First-principles data

Formula & Space group & Case & Theory & Remark & Result \\
\hline
V5Ir & Cmmm & (100) surface, 4.3 Å film & PBEsol & - & work function Φ 4.7 eV \\
hexagonal MoHfN2 & P-6m2, no. 187 & (11-20) face, film 7.3 angstroms in thickness & r2SCAN & - & work function Φ 4.2 eV \\
hexagonal CoMn5 & P-62m, no. 189 & - & MEAM (force field) & - & cell volume per atom 12 Å^3/atom \\
Mg4Pd3In & P4/mmm & neutral Mg-on-In antisite, 32-atom cell & rMS-RPBEl & - & electronic DOS in a window of about ±0.4 eV centered on the Fermi energy 0.342 states/eV per atom \\
tetragonal Au2BaO2 & I4_1/amd, no. 141 & H_i^{0}, pure-element reservoirs, 30-atom supercell & r²SCAN+rVV10 & doubtful: it includes the strain energy of another functional's geometry & ΔEf 0.7 eV \\
Sr6Au9Ag3Al10Cd2 & P2 & far pair & BEEF-vdW & - & electronic DOS in a window of about ±0.4 eV centered on the Fermi energy 0.474 states/eV per atom \\
orthorhombic lanthanum indium oxide & Imma, no. 74 & - & r2SCAN & - & enthalpy of formation -2.8 eV/atom \\
tetragonal MoAgLiO4 & I-4, no. 82 & (100) face, film 7.6 angstroms in thickness & HSEsol & - & computed E_gap 4.3 eV \\
Pd2NiSe4 & Imma & neutral Ni vacancy, 28-atom cell & r2SCAN & - & electronic DOS in a window of about ±0.4 eV centered on the Fermi energy 0.548 states/eV per atom \\
orthorhombic VCuK2Se4 & Fddd, no. 70 & (100) face, film 5.5 angstroms in thickness & r2SCAN & - & E_surf 0.7 J/m^2 \\
monoclinic lanthanum diarsenide & P2_1/c, no. 14 & (010) face, film 3.4 angstroms in thickness & PBEsol & - & E_surf 0.8 J/m^2 \\
monoclinic CaSb2O4 & C2/m, no. 12 & - & r²SCAN+D3(BJ) & - & effective mass of electrons 0.91 m0 \\
monoclinic tritin tetraoxide & P2_1/c, no. 14 & Ir_Sn (6-fold site), 1/12 substitution & r2SCAN & doubtful: it includes the strain energy of another functional's geometry & substitution energy E_sub 3.5 eV \\
RbAu3Se2 & P-3m1 & - & PET-OMat-S+D3(BJ) (machine-learned potential) & doubtful: it relaxed to a cell whose proportions differ from the given one's by over 8% & bulk modulus K 18 GPa \\
orthorhombic AlCu2 & Cmcm, no. 63 & (001) face, film 6.4 angstroms in thickness & mBEEF & doubtful: it includes the strain energy of another functional's geometry & E_surf 1.3 J/m^2 \\
orthorhombic Zn6Sr5 & Cmmm, no. 65 & v_Zn^{0} (site 1 of 3), 33-atom simulation cell, Sr-rich chemical potentials & MS1 & doubtful: it includes the strain energy of another functional's geometry & ΔEf 0.3 eV \\
BaPtZn3 & I4mm & - & PET-OMAD-S (machine-learned potential) & - & cell volume per atom 21 Å^3/atom \\
orthorhombic WUB4 & Cmmm, no. 65 & v_W^{0}, 24-atom simulation cell & LDA & doubtful & total magnetic moment per cell 0.001 Bohr magnetons \\
trigonal tantalum disilicide & P3_212, no. 153 & K_Ta, 1/9 substitution & PET-OMat-S (machine-learned potential) & - & substitution energy E_sub 6.7 eV \\
monoclinic Sn2Ti2ZrS10 & C2/m, no. 12 & two-dimensional crystal, 1L nanosheet & SOGGA & doubtful: it includes the strain energy of another functional's geometry & enthalpy of formation -0.9 eV/atom \\
CuAgCdI4 & C2 & - & r2SCAN & - & cell volume per atom 36 Å^3/atom \\
orthorhombic Cd4SSe3 & Amm2, no. 38 & - & r2SCAN & - & arithmetic mean of the Voigt and Reuss shear moduli 15.70 GPa; isotropic Young's modulus in the Voigt–Reuss–Hill (VRH) scheme 42.93 GPa; isotropic Poisson ratio (VRH) 0.368; vL (polycrystal) 3.753 km s⁻¹; polycrystalline transverse sound velocity 1.717 km s⁻¹; θD from the mean sound velocity 189.7 K \\
monoclinic Al3InAs2Sb2 & Cm, no. 8 & - & HSE06 & - & effective mass of electrons 0.17 m0 \\
WSSe & Pmma & sheet, 4 layers & HSE12s & doubtful & effective mass of electrons 0.42 m0 \\
orthorhombic WVGeSi3 & Amm2, no. 38 & Mo_W, 1/6 substitution & PBEsol & - & electronic DOS in a window of about ±0.4 eV centered on the Fermi energy 0.334 states/eV per atom \\
hexagonal chromium heminitride & - & (10-10) face, film 8.2 angstroms in thickness & HSE12s & doubtful: it includes the strain energy of another functional's geometry & E_surf 2.5 J/m^2 \\
triclinic Au5Pd4Sc & P-1, no. 2 & - & r2SCAN & - & cell volume per atom 17 Å^3/atom \\
rhombohedral TlCaTeI & R3m, no. 160 & v_Ca^{0}, 28-atom simulation cell & HSE06 & doubtful: the moment doesn't fit the electron count, so bands are partly filled on this k-mesh & computed largest Eg near the Fermi energy 2.349 eV; computed gap between the highest occupied and lowest unoccupied levels 0.000 eV; total magnetic moment per cell 1.75 Bohr magnetons; highest spin moment of any atom 0.284 Bohr magnetons \\
monoclinic AlSc2N3 & C2/m, no. 12 & - & MACE-MPA-0 (machine-learned potential) & - & bulk modulus K 222 GPa \\
tetragonal Rh6MnCr & P4/mmm, no. 123 & vanadium replacing Cr, 1/4 substitution & PBEsol & - & electronic DOS in a window of about ±0.4 eV centered on the Fermi energy 0.975 states/eV per atom; spin polarization ratio near the Fermi energy 30.16 %; total magnetic moment per cell 12.94 Bohr magnetons; highest spin moment of any atom 2.978 Bohr magnetons \\
orthorhombic gallium(III) arsenate & C222_1, no. 20 & (110) face, film 15.0 angstroms in thickness & PBEsol+D3(BJ) & - & electron affinity 5.1 eV \\
trigonal MnSrCs2Br6 & P-3m1, no. 164 & (10-10) face, film 13.3 angstroms in thickness & WC & - & ionisation energy 4.9 eV \\